Calculated properties

Formula & Space group & Method & Magnetocrystalline anisotropy constant [MJ/m³] & Anisotropy energy E$_{ani}$ [meV per magnetic atom] \\
\hline
ScHfFeRh & P4mm & r2SCAN + spin-orbit coupling & 0.15 & 0.062 \\